Computed values

Formula & Space group & Functional & Photon energy at which the absorption coefficient reaches 10 μm⁻¹ [eV] & R at 589 nm [%] & Refractive index at 589 nm & Extinction coefficient at 589 nm & Refractive index at 193 nm & Extinction coefficient at 193 nm \\
\hline
TiAg$_4$Te$_4$ & I-42m & r²SCAN & 1.605 & 39.17 & 3.446 & 1.701 & 1.814 & 1.959 \\